Computed values

Compound; Symmetry; Method; Formation enthalpy [eV/atom]; experiment
Ca2Mn2As2O; C2/m; DFT-r2SCAN; -1.44; -
monoclinic lutetium nickelate; -; r2SCAN+U; -2.48; -
SiAs2Se4; Cm; rev-vdW-DF2; -0.09; -
rocksalt scandium monoarsenide; -; DFT-PBEsol; -1.42; formation enthalpy = -268 kJ/mol (298 K)
Ag2ZrTe3; C2/m; r2SCAN+rVV10; -0.56; -
Ag2BeSiTe4; I-42m; HSE06+D3; -0.11; -
InGeSe3; P-31m; vdW-DF3-opt2; -0.38; -
Li3Ga2; R-3m; DFT-r2SCAN; -0.35; -
CaGd2O4; Pnma; DFT-r2SCAN; -3.50; -
alpha-ditantalum carbide; P-3m1; DFT-r2SCAN; -0.70; formation enthalpy = -197.5 kJ/mol (298 K)
Zr3BiTe; P2_1/m; r2SCAN+rVV10; -0.68; -
La2NiS; C2/m; r2SCAN+rVV10; -1.22; -